Q: What does PET-MAD-S 1.6 (machine-learned potential) give for Be1 Mg1 Se2 (#156)?
A: The enthalpy of formation is -1.10 eV atom⁻¹.